Calculations on cubic Si(111) covered by monoclinic Gd₃BiO₃(201̄), lattice match 3 with r2SCAN+rVV10 yield a work of separation (WoS) of 2.50 J/m2, a shortest interatomic distance across the interface of 2.58 angstrom and an interfacial dipole of -0.837 eV.